First-principles data

NSTa (R-3m) | revTPSS (remark: doubtful: it includes the strain energy of another functional's geometry) | formation enthalpy: -1.01 eV atom⁻¹
MoSbAs (C2/m) | DFT (PBEsol) | formation enthalpy: -0.07 eV atom⁻¹
GaNaO4Sn (I-4) | hybrid DFT (HSE06) (remark: doubtful: it includes the strain energy of another functional's geometry) | formation enthalpy: -1.74 eV atom⁻¹
SrBiO3 (R-3) | BEEF-vdW | formation enthalpy: -1.91 eV atom⁻¹
Na2CdSiSeTe3 (Cm) | DFT (r2SCAN) | formation enthalpy: -0.66 eV atom⁻¹
Ag2HgSiSTe3 (Cm) | hybrid DFT (HSE06) | formation enthalpy: -0.26 eV atom⁻¹
Hf2Nb2CN3 (Cmmm) | DFT (r2SCAN) | formation enthalpy: -1.38 eV atom⁻¹
AlGaPSb (Pmm2) | PET-OMAD-S (machine-learned potential) | formation enthalpy: -0.24 eV atom⁻¹
AlAuTe2 (R-3m) | AM05 | formation enthalpy: -0.08 eV atom⁻¹
Cd3HfMg3O8 (C2/m) | DFT (r2SCAN) | formation enthalpy: -2.29 eV atom⁻¹
AuGeSr2 (Amm2) | DFT (r2SCAN) | formation enthalpy: -0.69 eV atom⁻¹
Ag2GeSeTe2 (Cmc21) | DFT (PBEsol) | formation enthalpy: -0.05 eV atom⁻¹
B2Fe3Pd (Fmm2) | hybrid DFT (HSE06) | formation enthalpy: -0.10 eV atom⁻¹
MgBe2P2 (P-3m1) | WC (remark: doubtful: it includes the strain energy of another functional's geometry) | formation enthalpy: -0.52 eV atom⁻¹
Al4Ce2GeSiZn2 (Amm2) | PET-OMat-S (machine-learned potential) | formation enthalpy: -0.40 eV atom⁻¹
AlGa2In2Sb5 (I-4m2) | hybrid DFT (HSE06) (remark: doubtful: it includes the strain energy of another functional's geometry) | formation enthalpy: -0.24 eV atom⁻¹